| Formula | Space group | System | Functional | Remark | Result |
|---|---|---|---|---|---|
| α-MoB2 | P6/mmm | - | WC | - | N(E) within ~0.4 eV of EF 0.499 states/eV per atom |
| Fe5Ga3 | Cmmm, #65 | ruthenium incorporated on the iron sublattice (site 3 of 3), on 1 of 20 sublattice sites | r²SCAN | doubtful: it relaxed to a cell whose proportions differ from the given one's by over 8% | N(E) within ~0.4 eV of EF 0.499 states/eV per atom; spin polarization near the Fermi level -33.36 %; total magnetization of the cell 50.83 Bohr magnetons; maximum local spin moment 2.840 Bohr magnetons |